{"compound": "NbMoPt4Si6", "space_group": "Pm", "method": "LAK", "theoretical band gap [eV]": 0.00}
{"compound": "CdMnSe2", "space_group": "Pm", "system": "+2% biaxial strain in the (100) plane", "method": "DFT-PBEsol", "largest spin moment on one atom [μB]": 4.059, "energy relative to the unstrained cell [meV/atom]": 5.086, "mean in-plane stress, positive in tension [GPa]": 1.643}
{"compound": "cubic barium metatitanate", "system": "+1% uniaxial deformation along [001]", "lab value": "unstrained BaTiO3 (Pm-3m): band gap 3.41 eV (thermal gap from high-temperature equilibrium conductivity (above 600 C), conductivity minimum vs PO2)", "method": "GLLB-SC", "theoretical smallest direct gap [eV]": 3.818}
{"compound": "HgSbNI2", "space_group": "Amm2", "method": "DFT (LDA)", "hole mass (harmonic mean over directions) [m_e]": 1.222}